{"formula": "diamond cubic Si", "sg": "Fd-3m", "case": "interstitial Fe", "xc": "HSE06", "shortest Fe–Si bond length, q = +1 [Å]": 2.41, "shortest Fe–Si bond length, q = 0 [Å]": 2.36}
{"formula": "zinc-blende GeSi", "sg": "F-43m, cubic", "case": "Fe interstitial", "xc": "HSE06", "shortest Fe–Si bond length, q = +1 [Å]": 2.43, "shortest Fe–Si bond length, q = 0 [Å]": 2.37}
{"formula": "GeSi3", "sg": "P-4m2, tetragonal", "case": "Fe incorporated on the Ge sublattice, atomically ordered alloy", "xc": "HSE06", "shortest Fe–Si bond length, q = 0 [Å]": 2.39, "displacement of Fe from the lattice site in charge state 0 [Å]": 0.02, "shortest Fe–Si bond length, q = -1 [Å]": 2.38, "displacement of Fe from the lattice site in charge state -1 [Å]": 0.01}
{"formula": "β-moly disilicide", "case": "Fe interstitial", "xc": "r2SCAN", "shortest Fe–Si bond length, q = -1 [Å]": 2.03}